First-principles data

[r2SCAN meta-GGA] Cs3IrH6 (Fm-3m): E_above_hull = 0.0 meV per atom, cohesive energy = 2.76 eV per atom, calculated density = 5.27 g/cm³, ΔE_f with SOC = -0.442 eV per atom
[r2SCAN+U+rVV10] C₁₄H₂₆MnO₂₀S₂ (P1̄): electron band mass = 4.40 m_e
[r2SCAN meta-GGA] V₃Mn₂ (P4/mmm): nearest-neighbour V–Mn distance = 2.55 Å, NN V–V separation = 2.58 Å
[HSE06 hybrid DFT] Mg30NiVO32 (P4/mmm): calculated band-gap energy = 2.9 eV
[r2SCAN+rVV10] Cs2LiPa2Se6 (C2/m): 5p orbital population per Cs atom (occupied states) = 6.0, cesium 5p band centre (filled states only, valence band top at zero) = -9.48 eV, 6d orbital population per Pa atom (occupied states) = 2.6, 5f orbital population per Pa atom (occupied states) = 1.7, protactinium 5f band centre (filled states only, valence band top at zero) = -1.75 eV, 4p orbital population per Se atom (occupied states) = 4.6
[r2SCAN+U] Li4Mn3Sn(PO4)4 (Pm): E_above_hull = 43 meV per atom, calculated density = 3.59 g/cm³, ΔE_f with SOC = -2.432 eV per atom
[r2SCAN meta-GGA] ScZr₆N₈ (Fm3̄m) (remark: metallic, and in good metals electrons carry most of the heat): carrier thermal conductivity at 300 K according to the Wiedemann–Franz law = 40 W m-1 K-1, K/G = 1.41, v_l = 8.63 km s⁻¹, transverse wave speed c_T = 5.21 km s⁻¹, Debye-averaged speed of sound = 5.76 km s⁻¹, T_Debye = 739 K, minimal lattice thermal conductivity (k_min) = 2.0 W m-1 K-1
[r2SCAN+rVV10] Ba₂In₂Bi₅ (P4/mmm): avg. Bader vol. (Ba) = 29.2 Å³, avg. Bader vol. (In) = 29.1 Å³, avg. Bader vol. (Bi) = 37.1 Å³
[r2SCAN meta-GGA] Y8CTe4S3 (R-3m): average volume per atom = 24 Å3/atom
[r2SCAN meta-GGA] VFe₂Ni (P4/mmm): unscreened intraband plasma energy = 4.24 eV, lowest unscreened intraband plasma energy over electric-field directions = 4.15 eV, first (lowest) plasmon energy = 12.87 eV, absorptance averaged over the solar spectrum in the opaque limit = 39 %, T_vis of a 10 nm film = 10 %, bandwidth of hyperbolic dispersion = 0.00 eV
[r2SCAN+rVV10] FrCuCl2 (Cmcm): E_above_hull = 31 meV per atom, calculated density = 5.48 g/cm³, ΔE_f with SOC = -1.447 eV per atom
[r2SCAN+rVV10] AuSnPSe₃ (P1̄): hole effective mass at 12° from the normal to the bc plane = 0.38 m_e, hole effective mass at 17° from the normal to the ab plane = 0.86 m_e, hole mass m_h at 18° off the b-axis = 2.2 m_e
[r2SCAN meta-GGA] ZrNiAl₅ (P4/mmm): wavelength at the reflectance minimum = 460 nm, R at the reflectance dip = 48 %
[r2SCAN shifted to the HSE06 gap] LiBaScS3 (Cmcm): n_∞ = 2.36, electronic contribution to the dielectric constant = 5.55, index of refraction at 589 nm = 2.50, Δn(λ → ∞) = 0.077, birefringence at a wavelength of 589 nm = 0.112, direct-transition absorption onset at α = 1 × 10⁴ cm⁻¹ = 2.98 eV
[r2SCAN meta-GGA] ScAu₅Zn₄ (P4/mmm): wavelength at the reflectance minimum = 490 nm, R at the reflectance dip = 57 %
[r2SCAN meta-GGA] LiAg₂Ge (Fm3̄m) (remark: metallic, and in good metals electrons carry most of the heat): carrier thermal conductivity at 300 K according to the Wiedemann–Franz law = 55 W m-1 K-1, K/G = 3.07, v_l = 3.78 km s⁻¹, transverse wave speed c_T = 1.80 km s⁻¹, Debye-averaged speed of sound = 2.03 km s⁻¹, T_Debye = 239 K, minimal lattice thermal conductivity (k_min) = 0.64 W m-1 K-1